Sn$_5$Te$_6$ (tin telluride) (No. 166) by r²SCAN+rVV10 -> maximum ρλ over the transport axes 41.8 ×10⁻¹⁶ Ω m²
intermetallic La$_4$GaAl (No. 12) by r²SCAN -> maximum ρλ over the transport axes 41.5 ×10⁻¹⁶ Ω m²
intermetallic Ti$_2$TaAl$_3$ (No. 65) by r²SCAN -> maximum ρλ over the transport axes 12.2 ×10⁻¹⁶ Ω m²
Y$_3$Zr$_3$IrTe$_2$ (yttrium zirconium iridium telluride) (No. 189) by r²SCAN -> maximum ρλ over the transport axes 56.1 ×10⁻¹⁶ Ω m²
TiW$_4$B$_6$ (titanium tungsten boride) (No. 65) by r²SCAN -> maximum ρλ over the transport axes 13.8 ×10⁻¹⁶ Ω m²
SrNi$_4$As$_2$ (strontium nickel arsenide) (No. 166) by r²SCAN -> maximum ρλ over the transport axes 96.7 ×10⁻¹⁶ Ω m²
Mg$_2$CoGe$_2$ (magnesium cobalt germanide) (No. 12) by r²SCAN -> maximum ρλ over the transport axes 36.3 ×10⁻¹⁶ Ω m²
intermetallic Ti$_8$Rh$_7$Al$_{15}$ (No. 44) by r²SCAN -> maximum ρλ over the transport axes 42.1 ×10⁻¹⁶ Ω m²
intermetallic ZrTi$_2$Co (No. 62) by r²SCAN -> maximum ρλ over the transport axes 29.9 ×10⁻¹⁶ Ω m²
tetragonal HgO by r²SCAN -> maximum ρλ over the transport axes 113 ×10⁻¹⁶ Ω m²
La$_2$Ni$_3$GaSi$_4$ (lanthanum nickel gallium silicide) (No. 115) by r²SCAN -> maximum ρλ over the transport axes 45.9 ×10⁻¹⁶ Ω m²
intermetallic SrCo$_2$Al$_9$ (No. 191) by r²SCAN -> maximum ρλ over the transport axes 43.1 ×10⁻¹⁶ Ω m²
Cr3 S2 Se2 (No. 12) by r²SCAN -> maximum ρλ over the transport axes 83.9 ×10⁻¹⁶ Ω m², spin polarisation of the current 100 %
TmPdIn (P-62m) by r²SCAN -> maximum ρλ over the transport axes 24.0 ×10⁻¹⁶ Ω m²
intermetallic Nb$_2$RhPd$_6$ (No. 12) by r²SCAN -> maximum ρλ over the transport axes 21.7 ×10⁻¹⁶ Ω m²
Ni2Rh4GaAl (P4/mmm) by r²SCAN -> maximum ρλ over the transport axes 12.6 ×10⁻¹⁶ Ω m², spin polarisation of the current 59 %
V13Fe2 (P-1) by r²SCAN -> maximum ρλ over the transport axes 10.8 ×10⁻¹⁶ Ω m², spin polarisation of the current 39 %
LaIrGa (Pnma) by r²SCAN -> maximum ρλ over the transport axes 34.3 ×10⁻¹⁶ Ω m²
intermetallic Ca$_3$Ag$_8$Sn (No. 160) by r²SCAN -> maximum ρλ over the transport axes 30.1 ×10⁻¹⁶ Ω m²
intermetallic MnFeZnGa (No. 119) by r²SCAN -> maximum ρλ over the transport axes 13.5 ×10⁻¹⁶ Ω m², spin polarisation of the current 60 %
SrYS2 (R-3m) by r²SCAN -> maximum ρλ over the transport axes 22.8 ×10⁻¹⁶ Ω m²
As2 Bi1 La6 Se3 (No. 12) by r²SCAN+rVV10 -> maximum ρλ over the transport axes 32.7 ×10⁻¹⁶ Ω m²
Rb$_3$CrCl$_7$ (rubidium chromium chloride) (No. 127) by r²SCAN+U+rVV10 -> maximum ρλ over the transport axes 109 ×10⁻¹⁶ Ω m², spin polarisation of the current 99 %
intermetallic Y$_2$HfPt$_4$Ga$_3$ (No. 115) by r²SCAN -> maximum ρλ over the transport axes 41.2 ×10⁻¹⁶ Ω m²